Computed values

Crystal	Symmetry	System	Method	Remark	Result
BeHf	Cmcm, no. 63	-	PBEsol+SOC	-	density of states within about 0.2 eV of the Fermi energy 1.205 states/eV per atom; average Fermi velocity 2.685 10⁵ m/s
CaRhGa$_{3}$	I4mm, no. 107	-	BEEF-vdW	-	density of states within about 0.2 eV of the Fermi energy 0.532 states/eV per atom
Ta5V	Cmmm	-	MS-PBEl	-	density of states within about 0.2 eV of the Fermi energy 1.445 states/eV per atom
Ti3NiRh2	P4/mmm	-	HSE06	-	density of states within about 0.2 eV of the Fermi energy 0.717 states/eV per atom; modulus of rigidity (Hill average) 48.68 GPa; isotropic Young's modulus in the Voigt–Reuss–Hill (VRH) scheme 134.9 GPa; C11 239.1 GPa; C12 173.5 GPa; C13 164.5 GPa
RhCu$_{2}$In	P4/mmm, no. 123	-	TASK	-	density of states within about 0.2 eV of the Fermi energy 0.223 states/eV per atom; average Fermi velocity 7.359 10⁵ m/s
titanium disulfide (TiS$_{2}$)	P6$_{3}$mc, no. 186	+0.8% biaxial strain in the (0001) plane	LDA (VWN)	-	density of states within about 0.2 eV of the Fermi energy 0.198 states/eV per atom
TiHfGe	P4/nmm, no. 129	-	PBEsol	doubtful: the average over energy may be far from the value at the Fermi level itself, and can even change the other way	density of states within about 0.2 eV of the Fermi energy 0.771 states/eV per atom
BaRh2GeAs	I4mm	-	r2SCAN	-	density of states within about 0.2 eV of the Fermi energy 0.427 states/eV per atom
CaV$_{2}$Ga$_{4}$	I4/mmm, no. 139	-	r2SCAN+rVV10	-	density of states within about 0.2 eV of the Fermi energy 0.584 states/eV per atom
ScHf2Pt3	P4/mmm	-	PBEsol	-	density of states within about 0.2 eV of the Fermi energy 0.809 states/eV per atom; direction-averaged ω$_{p}$ 6.074 eV; Drude ħω_p (ab-plane component) 6.466 eV; bare c-axis plasma frequency ω$_{p}$,c 5.204 eV; ρ$_{0λ}$ averaged over transport directions 7.644 10⁻¹⁶ Ω m²; product of resistivity and electron mean free path in the ab plane 6.879 10⁻¹⁶ Ω m²
Ba2LaZrO6	C2/m	-	PBEsol	-	density of states within about 0.2 eV of the Fermi energy 0.972 states/eV per atom; modulus of rigidity (Hill average) 42.71 GPa; isotropic Young's modulus in the Voigt–Reuss–Hill (VRH) scheme 113.5 GPa; polycrystalline Poisson's ratio ν (Hill average) 0.328; v$_{L}$ (polycrystal) 5.239 km/s; isotropic aggregate V$_{S}$ 2.650 km/s
Pd$_{2}$CuSn$_{4}$	R$\bar{3}$m, no. 166	at 2 GPa	BEEF-vdW	-	density of states within about 0.2 eV of the Fermi energy 0.395 states/eV per atom
Sn3ZnSe4	Amm2	on the lattice of Cd3ZnSe4	r2SCAN+SOC	-	density of states within about 0.2 eV of the Fermi energy 0.200 states/eV per atom
Cu2GeSiAs4	I-42m	-	HSE06	-	density of states within about 0.2 eV of the Fermi energy 0.246 states/eV per atom
RuNi$_{2}$Ga$_{3}$	P4/mmm, no. 123	-	HISS	-	density of states within about 0.2 eV of the Fermi energy 0.232 states/eV per atom
IrNiSi$_{4}$	P4/mmm, no. 123	-	OFR2	-	density of states within about 0.2 eV of the Fermi energy 0.187 states/eV per atom